Simulation summary

Formula & Symmetry & Case & Method & Result \\
\hline
Al1 Au1 Lu1 & P31m & Y-for-Lu substitution (Y_Lu), 1 in 9 & r2SCAN & lattice constant a 7.144 Å; lattice constant c 4.052 Å; mean distance from the doped site to its 11 nearest neighbours 3.134 Å; change in volume per atom 0.568 % \\
Mg3 Si2 & P4/mbm & - & r2SCAN & lattice constant a 6.870 Å; lattice constant c 4.038 Å \\
As1 In2 P1 & P3m1 & Si-for-P substitution (Si_P) (site 3 of 4), 1 in 12 & r2SCAN & lattice constant a 4.236 Å; lattice constant c 27.98 Å; mean distance from the doped site to its 4 nearest neighbours 2.575 Å; change in volume per atom 0.292 % \\
MgCdSTe & I212121 & As substituting for S, 1 in 8 & r2SCAN & lattice constant a 6.212 Å; lattice constant b 6.212 Å; lattice constant c 12.07 Å; mean distance from the doped site to its 4 nearest neighbours 2.637 Å; change in volume per atom 0.934 % \\